DFT results

Compound & Space group & System & Functional & Remark & Result \\
\hline
MgO (magnesium monoxide) & Fm-3m & Sc–vacancy defect pair (Sc$_\text{Mg}$–Va$_\text{Mg}$), in the most stable geometry along its diffusion pathway & r²SCAN & not checked against measurements & lowest principal value of the elastic dipole (positive if it expands the crystal) (charge -1, Fermi level at the valence band top) 4.7 eV; middle principal value of the elastic dipole (positive if it expands the crystal) (charge -1, Fermi level at the valence band top) 5.7 eV; highest principal value of the elastic dipole (positive if it expands the crystal) (charge -1, Fermi level at the valence band top) 6.2 eV \\
the reaction cyclo[CHCHCHCHCHCHCHCH]* → cyclo[CCHCHCHCHCHCHCH]* + H* on Al/Cu-terminated η2-CuAl(001) (axes b < c < a) & - & - & RPBE//rev-vdW-DF2 & not checked against measurements & reaction energy (each species adsorbed separately) 0.70 eV \\
amorphous mixed oxide of indium, gallium and zinc in the atomic proportions 1:4:1 & - & O atom (of a hydroxyl; neighbours Ga at 1.91 Å (which has 4 O), Ga at 1.93 Å (5 O); H at 0.983 Å; 0.98 Å from the defect) at interstitial H (charge +1; as a hydroxyl; nearest metals Ga at 2.4 Å, Ga at 2.4 Å, Ga at 2.8 Å, Zn at 2.9 Å and Ga at 3.0 Å) & LAK ΔSCF on r2SCAN geometries & a learned potential made the glass; without the cell's charged background, about 0.2 eV higher per unit of positive charge & core-level O 1s binding-energy shift (relative to its element's mean in the defect-free film) 1.95 eV \\
Cl/4H-SiC(11-20) at 3.7 Cl per nm², starting from the bare surface & - & reaction Cl(g) → Cl(surface), 1.07 nm² supercell & r2SCAN+rVV10 & this method missed its lab check on metals & mean reaction energy (from zero up to this coverage) -3.76 eV \\